Simulation summary

Within r²SCAN, Ni1 Si1 Sr2 [P2_1/m] is found to have a density of 4.03 g/cm³, an energy above competing phases of 90 meV/atom, a cohesive energy of 3.57 eV/atom and a states at Fermi level of 0.33 per eV per atom.